| Formula | Space group | System | Method | Remark | Result | experiment |
|---|---|---|---|---|---|---|
| C₁₈H₁₈Cl₂N₂O₂ | P1̄ | -1% biaxial strain in the (010) plane | rVV10 | - | theoretical bandgap 2.76 eV | - |
| IrCoSi₄ | P4/mmm | - | DFT (PBEsol) | - | c33 264.9 GPa; c44 79.94 GPa; Poisson's ratio (Voigt–Reuss–Hill average) 0.360; polycrystalline longitudinal elastic wave velocity v_l 6.004 km s⁻¹; transverse acoustic velocity v_T in polycrystalline form 2.807 km s⁻¹; θ_D from the mean sound velocity 392.1 K | - |
| AsS | Fm3̄m | - | r2SCAN+D3(BJ) | - | crystallographic density D_x 4.813 g/cm^3; average nearest-neighbor distance ⟨d_NN⟩ 2.643 angstrom; a 5.285 angstrom; shortest interatomic distance involving As 2.643 angstrom | AsS (realgar, P21/c): density 3.56 g/cm³ (298 K) |
| PtNiTa | C2/m | at 6 GPa | HSE06 hybrid DFT | - | theoretical bandgap 0.00 eV | - |
| Ba2Sr2Se3Te | I4/mmm | at 8 GPa | HSE06 hybrid DFT | doubtful | direction-averaged hole mass m_h (harmonic mean) 0.370 m_e | - |
| PbGe₄SiN₈ | I4̄ | -1.6% uniaxial strain along [001] | PET-OMat-S (machine-learned potential) | - | V/N 12.2 Å³ per atom | - |
| In₂Ti₃Ta₃ | I4mm | - | r2SCAN meta-GGA | - | DOS within ~0.2 eV of E_F 0.718 states/eV per atom; G_VRH 68.11 GPa; Young's modulus E in the Hill approximation 175.1 GPa; c11 254.3 GPa; c12 66.18 GPa; c13 101.5 GPa | - |
| Al₄Ir₂Fe | P4/mmm | - | SCAN | - | DOS within ~0.4 eV of E_F 0.276 states/eV per atom | - |
| CoAuCuBi3 | P-3m1 | - | MACE-MPA-0 (machine-learned potential) | - | V/N 22.5 Å³ per atom | - |
| NiPtIr₂ | Pmm2 | - | RPA@r2SCAN | - | formation energy from the elements -0.02 eV/atom | - |
| Zn₅Be₂S₇ | R3m | - | PBEsol+D4 | - | direction-averaged hole mass m_h (harmonic mean) 0.515 m_e | - |
| C₄H₁₂F₄O₂S₂Ge₂ | P1̄ | at 4.5 GPa | PBEsol0 | - | theoretical minimum direct band gap 6.017 eV | - |